Crystal & Symmetry & System & Functional & Remark & Total magnetization of the cell [Bohr magnetons] \\
\hline
hcp Co & P6$_3$/mmc, no. 194 & point defect Zr$_{Co}$, 1 out of 36 & r2SCAN+rVV10 & doubtful & 59.61 \\